DFT results

crystal  case  functional  remark  result
reaction Ru(C2H5)Cp(CO)2* → Ru(C2H5)Cp(CO)* + CO* on Ru(10-15) precovered with 8.9 CO per nm²  1.69 nm² cell  r²SCAN+rVV10//rev-vdW-DF2  the same calculation in rev-vdW-DF2 missed its lab check on clean surfaces' barriers  activation energy from the adsorbed reactant 0.79 eV
formation of C* and O* from CO* on Ir(111) already covered by 3.9 CO per nm²  1.03 nm² cell  rev-vdW-DF2  this method missed its lab check on clean surfaces' barriers  activation energy from the adsorbed reactant 3.15 eV; ETS − E(separately adsorbed products) 1.97 eV; transition-state energy relative to the gas-phase reactant 1.23 eV; transition-state energy relative to that on the clean surface, both referenced to the gas phase 0.28 eV
Al(iPr-amd)Cl₂* → AlCl₂* + iPr-amd* over Al-terminated NiAl(100)  iPr-amd: N,N'-diisopropylacetamidinate  rev-vdW-DF2  this method missed its lab check; the barrier may be far too high, as the path may not begin at the reactant's lowest pose  activation energy from the adsorbed reactant 0.53 eV; transition-state energy relative to the gas-phase reactant -2.10 eV
the reaction HCOOH* → HCOO* + H* on Rh(211) precovered with 1.7 hfac per nm²  1.78 nm² cell, hfac: hexafluoroacetylacetonate  optB88-vdW//rev-vdW-DF2  the same calculation in rev-vdW-DF2 missed its lab check on clean surfaces' barriers; the layer has a lower arrangement that the search missed; the search may have missed a lower arrangement of the layer  activation energy from the adsorbed reactant 0.61 eV; ETS − E(separately adsorbed products) 1.27 eV
the reaction CH3CCHC(CH3)O* → CH3CCHCCH3* + O* on Co/Si-terminated CoSi2(110)  -  rev-vdW-DF2  this method missed its lab check  activation energy from the adsorbed reactant 0.62 eV
reaction Zr(cyclo[C(CH3)CHCCHCH])(MeCp)* → Zr(MeCp)* + cyclo[C(CH3)CHCCHCH]* on Al-terminated D023-ZrAl3(110)  -  optB88-vdW//rev-vdW-DF2  the same calculation in rev-vdW-DF2 missed its lab check; an adsorbate's ring lies on the surface, and has nearly left its metal; the saddle has no imaginary mode on a rigid slab; the barrier may be too low, as DFT didn't follow the whole path; DFT didn't follow the whole path  activation energy from the adsorbed reactant 1.09 eV
AlCl₃(ads) → AlCl₂(ads) + Cl(ads) on Al-terminated RuAl(100), acac-precovered at 2.5 nm⁻²  1.61 nm² cell, acac: acetylacetonate  rev-vdW-DF2  this method missed its lab check on clean surfaces' barriers; the saddle has no imaginary mode on a rigid slab  activation energy from the adsorbed reactant 0.77 eV
reaction MoCp2* → Mo(Cp)* + (Cp)* on Si-terminated hexagonal MoSi2(10-11)  -  optB88-vdW//rev-vdW-DF2  the same calculation in rev-vdW-DF2 missed its lab check; the surface itself rearranges  activation energy from the adsorbed reactant 1.07 eV
*CH₃CH₂I → *C₂H₅ + *I on C₆H₆*-precovered Mo(110), 1.7 C₆H₆* nm⁻²  1.75 nm² cell  rev-vdW-DF2  this method missed its lab check on clean surfaces' barriers; further bonds break past the saddle  activation energy from the adsorbed reactant 0.00 eV; ETS − E(separately adsorbed products) 2.05 eV
elementary step *Ni(CH₂CHCH₂) → *Ni(CH₂CHCH) + *H on the Ni/Si-terminated (010) facet of NiSi in the cell setting with b < a < c  -  r²SCAN+rVV10//rev-vdW-DF2  the same calculation in rev-vdW-DF2 missed its lab check  activation energy from the adsorbed reactant 0.76 eV
decomposition of adsorbed Zn(C₂H₅)₂Cl to adsorbed Zn(C₂H₅)Cl and adsorbed C₂H₅ on the W(110) surface  -  RPBE//rev-vdW-DF2  a bond is so stretched that an adsorbate may be little more than its pieces; the path may not begin at the reactant's pose; a reactant or product has no intact minimum; further bonds break past the saddle  activation energy from the adsorbed reactant 0.04 eV
the reaction CH* → C* + H* on Co/Si-terminated CoSi(100) precovered with 15.4 Si per nm²  1.17 nm² cell  RPBE//rev-vdW-DF2  -  activation energy from the adsorbed reactant 2.12 eV; transition-state energy relative to that on the clean surface, both referenced to the gas phase -0.74 eV